## CuAu-type In0.5Ga0.5As, +2% uniaxial strain along [110]
DFT-PBEsol results
ΔE vs. the undeformed cell: 1.785 meV/atom
σ (uniaxial, tension positive): 1.189 GPa

## AlBP2 in P3m1, +2% biaxial strain in the (0001) plane, other dimensions held
PET-OMat-S (machine-learned potential) results
ΔE vs. the undeformed cell: 8.916 meV/atom
avg. in-plane stress (+ = tension): 4.269 GPa

## Ti2ZrBa3O9 in P4mm, -2% biaxial strain in the (001) plane
SCAN results
ΔE vs. the undeformed cell: 9.731 meV/atom
avg. in-plane stress (+ = tension): -5.596 GPa

## rutile GeO2 in P42/mnm, +4.5% shear strain between [110] and [001]
rigid-ion Morse (force field) results
ΔE vs. the undeformed cell: 10.08 meV/atom
shear stress component: 7.651 GPa

## PdNa2C2 in P-3m1, +2% biaxial strain in the (0001) plane
DFT-PBEsol results
ΔE vs. the undeformed cell: 2.667 meV/atom
avg. in-plane stress (+ = tension): 1.205 GPa

## ZnSiN2 in P21/c, -0.5% biaxial strain in the (001) plane
DFT-PBE results
ΔE vs. the undeformed cell: 0.729 meV/atom
avg. in-plane stress (+ = tension): -1.607 GPa

## AlBN2 in P3m1, +2.25% shear strain between [1-100] and [11-20]
RPBE results
ΔE vs. the undeformed cell: 1.754 meV/atom
shear stress component: 3.032 GPa

## rhombohedral CsGeCl3 in R3m, +1.5% uniaxial strain along [1-100]
DFT-PBE results
ΔE vs. the undeformed cell: 0.199 meV/atom
σ (uniaxial, tension positive): 0.173 GPa